a-GaZnO (Ga:Zn = 5:1), Ga atom (bonded to 4 O; 3.83 Å from the defect) at interstitial H (charge +1; as a hydroxyl; nearest metals Ga at 2.3 Å, Ga at 2.4 Å, Ga at 2.6 Å, Zn at 2.6 Å and Ga at 3.1 Å)
functional: HSE06 on r2SCAN geometries
remark: such values missed their lab check; a learned potential made the glass
C_Q (e²qQ/h) of ⁷¹Ga: -11.1 MHz

amorphous In-Ga oxide (In:Ga = 1:5), Ga atom (bonded to 5 O at 1.82 to 2.13 Å), defect-free, quenched sample 5
functional: r2SCAN with semicore states
remark: such values missed their lab check; a learned potential made the glass
C_Q (e²qQ/h) of ⁷¹Ga: -22.2 MHz